DFT results

Compound & Space group & Case & Functional & Remark & Result \\
\hline
electron-impact cracking of TaH2Cl gas to TaH2⁺ + Cl + 2e⁻ & - & - & CCSD(T)//ωB97X-D3(BJ) & not checked against measurements & thermochemical threshold energy at 0 K 12.60 eV \\
Cu3Pd & Pm-3m & complex stacking fault on (111), with a shift of 1/6[11-2] & LDA on r2SCAN geometries & the same calculation in r2SCAN missed its lab check & fault energy 124 mJ/m² \\
wurtzite-type GaN with scandium on 50% of the cation sites, segregated to every second (0001) plane & - & Ga24Sc24N48 cell at its equilibrium lattice parameters & PBEsol & not checked against measurements & electromechanical coupling kt² 10.0 % \\
a 4-layer stack of WS2 in AbA BcB AbA BcB stacking & - & sites lettered from the bottom, anions in capitals, doped by two symmetric gates, carriers at 300 K, atoms held fixed, steps are vacuum above minus below, each extrapolated to the plane midway between the outermost atoms & rev-vdW-DF2 & the same calculation in r2SCAN+rVV10 missed its lab check & electrostatic potential step with 3×10¹³ electrons per cm² -31.3 mV \\
LuNiBC & No. 129 & after r2SCAN structural relaxation & r2SCAN & - & ballistic conductance per area (across the (001) plane) 0.346 ×10¹⁵ S/m²; ballistic conductance per area (across the (100) plane) 0.287 ×10¹⁵ S/m²; ballistic conductance per area (across the (110) plane) 0.311 ×10¹⁵ S/m²; ballistic conductance per area (across the (101) plane) 0.304 ×10¹⁵ S/m²; ballistic conductance per area (across the (111) plane) 0.316 ×10¹⁵ S/m² \\
e + As(OH) → As+ + OH- + e (ion-pair production, gas phase) & - & - & ωB97M-V//ωB97X-D3(BJ) & not checked against measurements; an atom's spin-orbit lowering may be too small & thermochemical threshold energy at 0 K 11.14 eV \\
SiH3OH on tetragonal WSi2(112) with Si termination & - & - & rev-vdW-DF2 & - & shortest bond from adsorbate O to surface Si 1.97 Å; O-H bond length within the adsorbate 0.98 Å; O-Si bond length within the adsorbate 1.74 Å; longest Si-H bond length within the adsorbate 1.49 Å \\
an isolated pair of neutral Mn and Pb atoms & - & lowest electronic state found, relative to the separate atoms & scalar-relativistic CCSD(T) & not checked against measurements; lacks spin-orbit coupling, which matters here & interaction energy (1 Å apart) 194.2 eV; interaction energy (1.1 Å apart) 128.9 eV; interaction energy (1.2 Å apart) 86.72 eV; interaction energy (1.3 Å apart) 58.12 eV; interaction energy (1.4 Å apart) 38.75 eV; interaction energy (1.5 Å apart) 25.74 eV \\
Ti(C2H5)Br3 dissociation into TiBr3 and C2H5 on the Al-terminated (110) surface of γ-TiAl & - & - & harmonic transition-state theory on r2SCAN+rVV10//rev-vdW-DF2 & the same calculation in rev-vdW-DF2 missed its lab check on barriers; the energy of spin polarization is rev-vdW-DF2's; the slab's lower magnetic state isn't used & log10 of the backward rate constant in s⁻¹ (300 °C, per site at unit coverages) 9.2 \\
elementary step CCHCHCHC* → CCHCHCC* + H* at the Al/Sc-terminated (111) surface of Al3Sc & - & - & rev-vdW-DF2 & not checked against measurements & reaction energy (each species adsorbed separately) 0.43 eV \\
amorphous Ga-Zn oxide (Ga:Zn = 1:5) & - & Zn atom (bonded to 4 O; 3.87 Å from the defect) at an O vacancy holding one H (charge +1; as H on metal; the missing O was bonded to 4 Zn; nearest metals Zn at 1.8 Å, Zn at 1.9 Å, Zn at 1.9 Å, Zn at 2.7 Å and Ga at 3.8 Å) & LAK on r2SCAN geometries & such values missed their lab check; a learned potential made the glass & quadrupole coupling C_Q of ⁶⁷Zn 22.2 MHz \\
the gas-phase ion-pair formation e⁻ + Ir(MeCp)(CO)2 → Ir(CO)2⁻ + MeCp⁺ + e⁻ & - & - & PBE0-D3(BJ)//ωB97X-D3(BJ) & not checked against measurements; a ground state's spin is unsure & thermochemical threshold energy at 0 K 9.96 eV \\